Computed values

Formula & Symmetry & Case & Method & Remark & Result \\
\hline
C & Fd-3m & B on C's site next to a vacancy of C, in its lowest form at each charge & DFT (r2SCAN) & - & relaxation volume (charge 0) 1.6 Å³; slope of the formation energy with tensile biaxial strain in the (001) plane (charge 0, minimum over orientations) -117 meV/%; slope of the formation energy with tensile biaxial strain in the (001) plane (charge 0, maximum over orientations) -61 meV/%; slope of the formation energy with tensile strain under uniaxial stress along [110] (charge 0, minimum over orientations) -124 meV/%; slope of the formation energy with tensile strain under uniaxial stress along [110] (charge 0, maximum over orientations) 9 meV/% \\
beta-Ga2O3 & C2/m & vacancy of Ga next to a vacancy of O, in its lowest form at each charge & DFT (r2SCAN) & not checked against measurements & relaxation volume (charge 0) -4.2 Å³ \\
zinc-blende BN & - & substitutional Fe on the B site, lowest-energy configuration for each charge state & DD-r²SCAN & not checked against measurements & relaxation volume (charge 0) 10.3 Å³; slope of the formation energy with tensile biaxial strain in the (001) plane (charge 0) -413 meV/%; slope of the formation energy with tensile strain under uniaxial stress along [110] (charge 0) -208 meV/% \\
cubic NiSi$_{2}$ & #225 & O interstitial, at the global minimum of its migration energy profile & DFT (PBEsol) & not checked against measurements & relaxation volume 11.3 Å³ \\
Si2N2O & Cmc21 & Al on Si's site, in its lowest form at each charge & DFT (r2SCAN) & not checked against measurements & relaxation volume (charge -1, Fermi level at the valence band top) 9.1 Å³; relaxation volume (charge -1, Fermi level at the conduction band bottom) -1.5 Å³; slope of the formation energy with tensile biaxial strain in the (001) plane (charge -1, Fermi level at the valence band top) -137 meV/%; slope of the formation energy with tensile strain under uniaxial stress along [100] (charge -1, Fermi level at the valence band top) -69 meV/% \\
cubic Cu & #225 & substitutional Pt & DFT (r2SCAN) & - & relaxation volume (216-site supercell) 5.1 Å³; distance from the defect atom to the nearest Cu atom 2.57 Å; Bader charge of the Pt defect atom -0.74 e \\
α-Ti & P63/mmc & Mo on Ti's site & DFT (r2SCAN) & the same calculation in PBEsol missed its lab check & relaxation volume -2.2 Å³; slope of the formation energy with tensile biaxial strain in the (001) plane 12 meV/%; slope of the formation energy with tensile strain under uniaxial stress along [100] (minimum over orientations) -49 meV/%; slope of the formation energy with tensile strain under uniaxial stress along [100] (maximum over orientations) 30 meV/% \\
monoclinic ZnGaInO$_{4}$ & #10 & In vacancy, ordered cations, ground-state configuration in each charge state & hybrid DFT (HSE06) & a doubtful state; not checked against measurements & relaxation volume (charge 0) 8.1 Å³ \\
diamond cubic Si & Fd-3m & Ga on Si's site next to interstitial H, in its lowest form at each charge & hybrid DFT (HSE06) & - & relaxation volume (charge 0) 11.7 Å³; slope of the formation energy with tensile biaxial strain in the (001) plane (charge 0, minimum over orientations) -93 meV/%; slope of the formation energy with tensile biaxial strain in the (001) plane (charge 0, maximum over orientations) -84 meV/%; slope of the formation energy with tensile strain under uniaxial stress along [110] (charge 0, minimum over orientations) -55 meV/%; slope of the formation energy with tensile strain under uniaxial stress along [110] (charge 0, maximum over orientations) -32 meV/% \\
CuAu-I ordered In$_{0.5}$Ga$_{0.5}$As & - & In vacancy next to an As vacancy, chemically ordered alloy, most stable configuration at every charge state & DD-r²SCAN & not checked against measurements & relaxation volume (charge 0) -6.4 Å³; slope of the formation energy with tensile biaxial strain in the (001) plane (charge 0) 42 meV/%; slope of the formation energy with tensile strain under uniaxial stress along [100] of the tetragonal cell (charge 0, minimum over orientations) -21 meV/%; slope of the formation energy with tensile strain under uniaxial stress along [100] of the tetragonal cell (charge 0, maximum over orientations) 62 meV/% \\
wurtzite GaN & P63mc & W on Ga's site, in its lowest form at each charge & DD-r²SCAN & not checked against measurements & relaxation volume (charge +3, Fermi level at the valence band top) 8.3 Å³; relaxation volume (charge +3, Fermi level at the conduction band bottom) 26.4 Å³; slope of the formation energy with tensile biaxial strain in the (001) plane (charge +3, Fermi level at the valence band top) -278 meV/%; slope of the formation energy with tensile strain under uniaxial stress along [100] (charge +3, Fermi level at the valence band top) -94 meV/% \\
3C-SiC & F-43m & B on C's site next to interstitial H, in its lowest form at each charge & DD-r²SCAN & not checked against measurements & relaxation volume (charge +1, Fermi level at the valence band top) 6.1 Å³; relaxation volume (charge +1, Fermi level at the conduction band bottom) 5.8 Å³; slope of the formation energy with tensile biaxial strain in the (001) plane (charge +1, Fermi level at the valence band top, minimum over orientations) -128 meV/%; slope of the formation energy with tensile biaxial strain in the (001) plane (charge +1, Fermi level at the valence band top, maximum over orientations) -117 meV/%; slope of the formation energy with tensile strain under uniaxial stress along [110] (charge +1, Fermi level at the valence band top, minimum over orientations) -117 meV/%; slope of the formation energy with tensile strain under uniaxial stress along [110] (charge +1, Fermi level at the valence band top, maximum over orientations) -19 meV/% \\